Calculated properties

We ran r2SCAN+SOC on KBaMo6Te6 (P-6) and found that its mixing energy relative to BaMo3Te3 and KMo3Te3 in the P63/m structure is -6.269 meV per atom.